Within rev-vdW-DF2//r²SCAN+rVV10, the etch step (*O)2SiF2 + CH3F(g) → (*O)SiF3 + *OCH3 (CH3F breaking the Si-O back bond; once the site has reacted with 1 HF) on α-cristobalite SiO<sub>2</sub>(101) surface with a coverage of 4.9 F/nm² (lateral cell size: 1.63 nm²) (remark: not checked against measurements) is found to have an adsorption energy before reaction (negative if bound) of -0.24 eV, a reaction energy (from the separated reactants to the product) of -0.29 eV and a reaction energy (from the separated reactants to the product, at the best site found) of -0.41 eV.
Within HSE06-D3(BJ)//r²SCAN+rVV10 with a CCSD(T) cluster correction, the etch step (*Si)3Si(CH3) + HF(g) → (*Si)2SiF(CH3) + *SiH (HF breaking the Si-Si back bond) on Si(111), with one CH3 on each top Si atom (1.15 nm² cell) (remark: not checked against measurements) is found to have an adsorption energy before reaction (negative if bound) of -0.11 eV and a reaction energy (from the separated reactants to the product) of 0.23 eV.